According to r2SCAN+rVV10, Sr5Sb3F [I4/mcm] has an electron DOS effective mass of 1.1 m0, an effective density of states at the conduction band edge at 300 K of 2.8e+19 cm^-3, an energy of the next conduction band above the lowest one of 0.29 eV, an effective mass of a hole (m*h) of 0.46 m0, an effective hole mass for density of states calculations of 0.87 m0 and an effective DOS Nv (T = 300 K) of 2e+19 cm^-3.
At the DFT-r2SCAN level, cubic magnesium dodecaboride [Fm-3m] shows an electron DOS effective mass of 1.2 m0, an effective density of states at the conduction band edge at 300 K of 3.1e+19 cm^-3, an energy of the next conduction band above the lowest one of 0.00 eV, an effective mass of a hole (m*h) of 0.39 m0, an effective hole mass for density of states calculations of 0.61 m0 and an effective DOS Nv (T = 300 K) of 1.2e+19 cm^-3.